According to rev-vdW-DF2, the reaction Co(Cp)* → Co* + (Cp)* on Si-terminated CoSi2(111) precovered with 16.1 Si per nm² (supercell area of 1.12 nm²) has a Co–C distance in the transition state, breaking bond of 2.40 Å, a magnitude of the TS imaginary frequency with the slab atoms held fixed of 69 1/cm, a q_Bader(ads) at the TS of -0.65 e and a ΔZPE‡ (forward) of -0.07 eV.